DFT results

We ran PBE0@PBE on cubic Ca3NP in Pm-3m and found that its calculated energy band gap is 2.53 eV.
When MnFePtNi in Pmmm (+2.4% uniaxial strain along [100]) is calculated with WC, the electronic density of states near the Fermi level (within about 0.2 eV) is 1.189 states/eV per atom, the spin polarization around the Fermi energy is -22.21 % and the maximum local spin moment is 3.217 μB.
When cubic ordered ZnSe0.75S0.25 in P-43m is calculated with rev-vdW-DF2, the average volume per atom is 22.6 Å³/atom.
When orthorhombic TaTi2PdSi4 in Pmmm (5 GPa) is calculated with PBEsol, the longest Si bond length in the first coordination shell is 2.827 angstrom and the volumetric strain is -2.999 %.